DFT results

Formula; Space group; System; Method; Remark; Magnetic moment [μB/atom]
CuFe3Sc2(10-10) slab; P63/mmc, #194; d_slab = 12.5 Å; HSE06; -; 1.1
Co4HfAs2(100) slab; P42/mnm, #136; d_slab = 7.0 Å; HSE06; -; 1.0
MnSrBa2S6; Fm-3m, #225; -; vdW-DF; -; 0.3
Ni7Fe2Y2La; C2, #5; -; PBEsol; -; 0.5
AgCo2(10-10) slab; P-3m1, #164; d_slab = 9.1 Å; HSE06; doubtful: the cells may be in different spin or electronic states, so their differences needn't come from the stated change; 1.3
FeSc2C2; C2/m, #12; -; r2SCAN+rVV10; -; 0.3
matlockite-type GdOCl(100) slab; -; d_slab = 5.8 Å; HSE03; -; 2.3
Al2MnGe; -; (001)-cut slab, thickness ≈ 8 Å, indices referred to the ordered cell, In substituted for the outermost Al; r2SCAN; -; 0.8
CdI2-type VBr2; P-3m1; sheet, 1 layer; MS0; not the ground state; 1.0
double perovskite NiMnSc2O6; -; -; HSE06; not the ground state; 0.5
Mn2TaGe(110) slab; Fm-3m, #225; d_slab = 10.4 Å; PBEsol; -; 0.5
Pr2NBi; P4/nmm, #129; -; HSE06; -; 1.0
ZnPt5Co4; P4/mmm, #123; -; PBEsol; -; 0.9
BaMn2PAs; I4mm; (100) surface, 7.6 Å film; HSE06; -; 1.5
FePt3; P63/mmc; (0001) surface, 8.9 Å film; r2SCAN; -; 1.2
PtFeSc2(110) slab; P4/mmm, #123; d_slab = 6.7 Å; r2SCAN+rVV10; -; 0.4